Computed values

HSE06 predicts that Fe2Pd4Ni5 in C2/m (remark: doubtful: the cells may be in different spin or electronic states, so their differences needn't come from the stated change) has a density of states within about 0.4 eV of the Fermi level of 0.362 states/eV per atom and a spin polarisation near the Fermi level of -38.37 %.